According to SCAN+rVV10, MgTiAg4 in Cmmm (+0.75% uniaxial strain along [100]) has a density of states within about 0.2 eV of the Fermi level of 0.428 states/eV per atom.